Calculated properties

According to DFT (LDA), Cr2O3 (R-3c) has a highest spin magnetic moment among all atomic sites of 2.688 μB. Experimentally, it has an ordered moment of 2.76 μB (corundum, for Cr).

At the DFT-PBEsol level, the (110) surface of rock-salt ScS (Fm-3m) (10.9 Å film) shows an electron work function of 3.04 eV.

At the DFT (LDA) level, a neutral Al-on-P antisite (site 1 of 3) in Al4P3As (Pm) (32-atom cell) (remark: doubtful: the moment doesn't fit the electron count, so bands are partly filled on this k-mesh) shows a net spin magnetisation per cell of 1.859 μB and a highest spin magnetic moment among all atomic sites of 0.186 μB.

At the PBE+D3(BJ) level, ordered Sn0.5Ge0.5SSe (Pm) (remark: doubtful: the gap is so narrow that the bands may be inverted) shows a reciprocal of the direction-averaged inverse hole effective mass of 0.584 mₑ.

At the r2SCAN+rVV10 level, a neutral Se-on-W antisite in WMoSe2Te2 (P-6m2) (24-atom cell, from the pure elements) (remark: doubtful: it includes the strain energy of another functional's geometry) shows a defect formation enthalpy ΔHf of 3.75 eV.

According to DFT (LDA), a neutral B-on-Al antisite defect (B_Al) in AlBN2 (Cm) (vs. pure elements, 32 atoms/cell) (remark: doubtful: it includes the strain energy of another functional's geometry) has a defect formation enthalpy ΔHf of 1.42 eV.

According to MACE-MPA-0 (machine-learned potential), the neutral Pt vacancy (V_Pt) in PtCu4 (R-3m) (Cu-rich case, periodic cell with 35 atoms) has a defect formation enthalpy ΔHf of 1.16 eV.

According to PW91, a film with its surfaces parallel to the (010) planes of BaScGeSi (~8 Å thick, indexed on the ordered crystal's axes) has an electron work function of 3.34 eV.

According to DFT-HSE06, the (10-11) surface plane of TiO2 (P6222) (3.9 Å thick layer) has a calculated VBM–CBM gap of 4.27 eV. Experiment gives bulk TiO2 (phase not stated) a band gap of 3.0 eV (298 K).

At the DFT-PBE level, VS2 (P-3m1) (remark: doubtful: it includes the strain energy of another functional's geometry) shows an E_f of -0.85 eV atom⁻¹.

At the PET-OMat-S (machine-learned potential) level, ordered Zn0.75Cd0.25Se0.5S0.5 (Pm) shows a bulk modulus K of 57 GPa.

According to rev-vdW-DF2, an atomically thin sheet of YCI (C2/m) (1 monolayer) has a cleavage energy of 0.27 J/m².

According to DFT-PBEsol, a Cl dopant on a Se site (Cl_Se) in YSe (I4/mmm) (1-in-16 doping, with -2.4% equibiaxial strain parallel to (001)) has a cell length a of 3.928 angstrom, a lattice parameter c of 5.704 angstrom, an average distance from the dopant site to its 6 nearest neighbors of 2.830 angstrom and a relative change in volume per atom of -0.254 %.

According to DFT-PBE, the (10-11) surface of corundum-type In2O3 (R-3c) (4.6 Å film) has an E_vac − E_CBM of 4.82 eV. Experimentally, In2O3 (Ia-3) has an electron affinity of 4.5 eV.

At the HSE06@PBE level, the (101) surface plane of Bi2O2Se (I4/mmm) (11.1 Å thick layer) shows a calculated VBM–CBM gap of 2.11 eV.

At the DFT-PBE level, the (010) surface plane of WVO4 (Cmmm) (10.3 Å thick layer) shows a γ_surf of 0.76 J/m².

At the PET-MAD-S 1.6 (machine-learned potential) level, ZrPtSi2 (Pmn21) shows a softest optical mode frequency at q = 0 (negative if unstable) of 101.9 cm^-1.

According to DFT (LDA), the (100) surface plane of In2GaAs3 (Imm2) (8.5 Å thick layer) has an ionization energy of 5.13 eV.

According to DFT-PBEsol, Cd5SeTe4 (R3m) (remark: doubtful: the gap is so narrow that the bands may be inverted) has a me* of 0.03 mₑ.

At the DFT-r2SCAN level, the (110) surface plane of zinc blende Si0.5Ge0.5 (hydrogen-terminated film, 7.9 Å thick) shows an ionization energy of 4.74 eV.

According to MACE-MPA-0 (machine-learned potential), an As dopant on a Te site (As_Te) (site 8 of 8) in WMo2SnTe8 (Pm) (1 in every 16 substituted) (remark: doubtful: it includes the strain energy of another functional's geometry) has a substitutional energy of 0.62 eV.

According to PBE+D3(BJ), a sheet of BiSb3Se3Te3 (Cm) (2 layers) has a cleavage energy of 0.44 J/m².

According to DFT-HSE06, the (11-20) surface plane of ordered CdS0.5Se0.5 (R3m) (6.4 Å thick layer) has a calculated minimum direct energy gap of 2.514 eV.

According to DFT (LDA), the neutral Ir vacancy (V_Ir) in IrPdGe (P4/nmm) (vs. pure elements, 24 atoms/cell) (remark: doubtful: it includes the strain energy of another functional's geometry) has a defect formation enthalpy ΔHf of 0.87 eV.

At the r2SCAN+D3(BJ) level, an atomically thin sheet of InSbSe3 (R3m) (2-layer slab) (remark: doubtful) shows an E_vac − E_CBM of 5.45 eV.

According to DFT-PBE, the (0001) surface of hcp La (P63/mmc) (18.2 Å film) has an average distance from each atom to its closest neighbor of 3.646 angstrom, a film thickness t from the outermost nuclear positions of 15.13 angstrom and a minimum interatomic distance of 3.629 angstrom.

According to DFT-PBEsol, a film with its surfaces parallel to the (001) planes of CuAuSn (approximately 13 Å thick) has an electron work function of 4.59 eV.

According to r2SCAN+D3(BJ), the (110) surface plane of zinc blende AlN (15.5 Å thick layer) has an E_vac − E_CBM of 2.54 eV. In the lab, AlN (phase not stated) shows an electron affinity of 1.9 eV (clean surface, approximate).

According to DFT-PBE, the (110) surface plane of MnNiAl2 (P4/mmm) (5.9 Å thick layer) has an average distance from each atom to its closest neighbor of 2.486 angstrom, a film thickness t from the outermost nuclear positions of 4.174 angstrom and a minimum interatomic distance of 2.422 angstrom.

At the DFT-PBEsol level, Cr substituting for Mo in MoRu (P-6m2) (1 in 18) shows a density of electronic states g(E) within roughly 0.4 eV on either side of the Fermi level of 0.959 states/eV per atom.

At the DFT (LDA) level, the (111) surface plane of vacancy-ordered double perovskite Cs2TeI6 (13.4 Å thick layer) shows a calculated minimum direct energy gap of 1.388 eV.

At the DFT-PBEsol level, CrPtTe4 (P-3m1) shows a calculated VBM–CBM gap of 0.00 eV.